Calculated properties

At the DFT (PBEsol) level, BeSrPH (P3m1) shows a formation energy of -0.80 eV/atom.

At the DFT-LDA level, Sn3Ge3Pb2 (R3m) (remark: doubtful: it includes the strain energy of another functional's geometry) shows a formation energy of 0.15 eV/atom.

At the optPBE-vdW level, tetragonal NbYO4 shows a formation energy of -3.46 eV/atom.

At the DFT-LDA level, InAuHf (F-43m) shows a formation energy of -0.43 eV/atom.

According to MACE-MPA-0 (machine-learned potential), Cd2AlBiO6 (R3) has a formation energy of -1.57 eV/atom.

According to HSE06 hybrid DFT, PdZr2Si2 (P4/mbm) (remark: doubtful: it includes the strain energy of another functional's geometry) has a formation energy of -1.05 eV/atom.

At the DFT-LDA level, AlSe (P63/mmc) shows a formation energy of -0.36 eV/atom.

According to revTPSS, Ag3NiMg2 (R-3m) (remark: doubtful: it includes the strain energy of another functional's geometry) has a formation energy of 0.00 eV/atom.